First-principles data

CdF2 (No. 136), under biaxial strain of -1.2% in the (001) plane by DFT (PBEsol) => E_strain 1.632 meV per atom, direction-averaged in-plane stress σip (positive for tension) -1.079 GPa
SiGe (Amm2), -1.2% biaxial strain in the (100) plane by GFN1-xTB (tight binding) => E_strain 3.115 meV per atom, direction-averaged in-plane stress σip (positive for tension) -1.802 GPa
GeSi7 (P-43m), -2.25% biaxial strain in the (001) plane, other dimensions held by GFN1-xTB (tight binding) => E_strain 14.20 meV per atom, direction-averaged in-plane stress σip (positive for tension) -4.819 GPa
ZrV5CN5 (No. 156), under biaxial strain of +2% in the (0001) plane by r2SCAN meta-GGA (remark: doubtful) => E_strain 14.62 meV per atom
Pb2ZrTiO6 (No. 99), under biaxial strain of +2.4% in the (001) plane, other dimensions fixed by PET-OMat-S (machine-learned potential) => E_strain 13.10 meV per atom, direction-averaged in-plane stress σip (positive for tension) 5.764 GPa
Mo2S3Te (No. 156), under uniaxial strain of +0.75% in the [0001] direction by DFT-LDA => E_strain 0.129 meV per atom, applied uniaxial stress (σ > 0 for tension) 0.407 GPa
Al2NP (No. 160), under biaxial strain of +0.75% in the (0001) plane by DFT (PBE) => E_strain 1.194 meV per atom, direction-averaged in-plane stress σip (positive for tension) 1.698 GPa
SrPbTi2O6 (No. 225), under uniaxial strain of -1.5% in the [111] direction by DFT (PBE) => E_strain 2.413 meV per atom, applied uniaxial stress (σ > 0 for tension) -3.957 GPa
Ga2TiO5 (C2/c), +1.6% uniaxial strain along [010] by GFN1-xTB (tight binding) => E_strain 1.565 meV per atom, applied uniaxial stress (σ > 0 for tension) 3.120 GPa
Pb2SSe (No. 166), under uniaxial strain of -0.5% in the [1-100] direction by DFT (PBE) => E_strain 0.137 meV per atom, applied uniaxial stress (σ > 0 for tension) -0.287 GPa
Zr2SeTe3 (No. 156), under biaxial strain of +0.5% in the (0001) plane by rev-vdW-DF2 => E_strain 0.495 meV per atom, direction-averaged in-plane stress σip (positive for tension) 0.549 GPa
W2S3Se (No. 156), under biaxial strain of +0.5% in the (0001) plane by PBE+D3(BJ) => E_strain 0.789 meV per atom, direction-averaged in-plane stress σip (positive for tension) 1.395 GPa
PbSb2O6-type SrSb2O6 (No. 162), under uniaxial strain of -2% in the [0001] direction by PBE+D3(BJ) => E_strain 1.456 meV per atom, applied uniaxial stress (σ > 0 for tension) -1.464 GPa
Sn3GeSi2N8 (No. 6), under biaxial strain of +0.75% in the (100) plane by DFT (PBEsol) => E_strain 1.188 meV per atom, direction-averaged in-plane stress σip (positive for tension) 2.030 GPa
cubic SrTiO3 (No. 221), under uniaxial strain of +1.5% in the [111] direction, other dimensions fixed by rev-vdW-DF2 => E_strain 2.757 meV per atom, applied uniaxial stress (σ > 0 for tension) 4.798 GPa
SiO2 (No. 9), under uniaxial strain of +1% in the [010] direction by PET-OMat-S (machine-learned potential) => E_strain 0.196 meV per atom, applied uniaxial stress (σ > 0 for tension) 0.413 GPa